Rb2MnO4 (Pnma) by r2SCAN+U -> electron effective mass m<sub>e</sub>* along the b direction 3.7 m₀, a-axis electron effective mass 4.5 m₀, electron effective mass along c 11 m₀
Ca<sub>4</sub>BiAsO (I4mm) by r²SCAN -> ab-plane effective electron mass 0.22 m₀, electron effective mass along c 1.2 m₀
AlRhF<sub>6</sub> (R-3) by r²SCAN -> ab-plane effective electron mass 8.8 m₀, electron effective mass along c 4.0 m₀
MgZrPt<sub>2</sub>Sb<sub>2</sub> (I-42d) by r²SCAN -> ab-plane effective electron mass 0.22 m₀, electron effective mass along c 0.12 m₀
Bi<sub>2</sub>ZnVO<sub>6</sub> (Cm) by r2SCAN+U -> electron effective mass m<sub>e</sub>* along the b direction 0.36 m₀, electron mass 4° off the a-axis 0.38 m₀, effective mass of electrons at an angle of 4° to the normal of the ab plane 0.42 m₀
Na<sub>2</sub>DyPuO<sub>6</sub> (R3) by r²SCAN -> ab-plane effective electron mass 6.6 m₀, electron effective mass along c 10 m₀
Cr<sub>4</sub>O<sub>2</sub>SeS (Pm) by r²SCAN -> electron mass 14° off the a-axis 0.80 m₀, electron effective mass m<sub>e</sub>* along the b direction 2.6 m₀, effective mass of electrons at an angle of 14° to the normal of the ab plane 2.7 m₀
CuH<sub>10</sub>C<sub>10</sub>P<sub>2</sub>O<sub>2</sub>I (C2) by r2SCAN+rVV10 -> effective mass of electrons at an angle of 19° to the normal of the ab plane 3.3 m₀, electron effective mass m<sub>e</sub>* along the b direction 3.6 m₀, electron mass 19° off the a-axis 7.1 m₀
WNCl<sub>3</sub> (P-1) by r2SCAN+rVV10 -> effective mass m<sub>n</sub>* for electrons 8° away from [1−11] 3.1 m₀, effective mass m<sub>n</sub>* for electrons 12° away from [110] 8.2 m₀, effective mass m<sub>n</sub>* for electrons 14° away from [011] 14 m₀
CsMn<sub>2</sub>F<sub>6</sub> (Imma) by r2SCAN+U -> electron effective mass along c 0.78 m₀, electron effective mass m<sub>e</sub>* along the b direction 0.99 m₀, a-axis electron effective mass 1.2 m₀
Ce(IO3)2F2 (Pna21) by r²SCAN -> a-axis electron effective mass 27 m₀
Ge(IO<sub>3</sub>)<sub>4</sub> (P-1) by r2SCAN+rVV10 -> effective mass of electrons at an angle of 7° to the normal of the ab plane 0.79 m₀, effective mass m<sub>n</sub>* for electrons 8° away from [110] 1.3 m₀, effective mass m<sub>n</sub>* for electrons 10° away from [1−10] 2.2 m₀
C15H9NO4 (P-1) by r2SCAN+rVV10 -> effective mass m<sub>n</sub>* for electrons 12° away from [1−11] 0.85 m₀, electron mass 22° off the a-axis 4.6 m₀, effective electron mass at 20° to the b* axis 21 m₀
Mg<sub>2</sub>VF<sub>6</sub> (P4<sub>2</sub>/mnm) by r2SCAN+U -> ab-plane effective electron mass 0.57 m₀, electron effective mass along c 0.52 m₀
Lu<sub>2</sub>Mo<sub>3</sub>O<sub>12</sub> (C2/c) by r²SCAN -> conduction-band effective mass along the bc-plane normal 2.1 m₀, electron effective mass m<sub>e</sub>* along the b direction 5.2 m₀, electron effective mass along c 6.8 m₀
K3Tl3ZnF8 (R-3m) by r²SCAN -> ab-plane effective electron mass 0.80 m₀, electron effective mass along c 10 m₀
Sr2AgWO6 (C2/m) by r²SCAN -> electron effective mass m<sub>e</sub>* along the b direction 1.5 m₀, electron effective mass along c 2.3 m₀, conduction-band effective mass along the bc-plane normal 18 m₀
Tl<sub>3</sub>PaV<sub>2</sub>Te<sub>6</sub> (C2/m) by r2SCAN+rVV10 -> effective mass of electrons at an angle of 5° to the normal of the ab plane 24 m₀, electron effective mass m<sub>e</sub>* along the b direction 40 m₀, electron mass 5° off the a-axis 46 m₀
Sm<sub>2</sub>Hf<sub>2</sub>O<sub>5</sub>S<sub>2</sub> (I4/mmm) by r²SCAN -> ab-plane effective electron mass 0.38 m₀, electron effective mass along c 33 m₀
NaBiP<sub>4</sub>O<sub>12</sub> (P2<sub>1</sub>/c) by r²SCAN -> effective mass of electrons at an angle of 14° to the normal of the ab plane 0.70 m₀, electron mass 14° off the a-axis 1.4 m₀, electron effective mass m<sub>e</sub>* along the b direction 1.9 m₀
C28H34N4O4 (P-1) by r2SCAN+rVV10 -> effective mass m<sub>n</sub>* for electrons 10° away from [110] 30 m₀
NaLi<sub>5</sub>Cl<sub>6</sub> (C2/m) by r²SCAN -> effective mass of electrons at an angle of 4° to the crystallographic c axis 0.48 m₀, electron effective mass perpendicular to that direction 0.47 m₀
Ba<sub>2</sub>Sm<sub>2</sub>Fe<sub>4</sub>O<sub>11</sub> (Cmmm) by r2SCAN+U -> electron effective mass m<sub>e</sub>* along the b direction 1.8 m₀, a-axis electron effective mass 2.7 m₀, electron effective mass along c 3.4 m₀
CsDyMnCl<sub>6</sub> (P312) by r2SCAN+U+rVV10 -> ab-plane effective electron mass 4.3 m₀, electron effective mass along c 22 m₀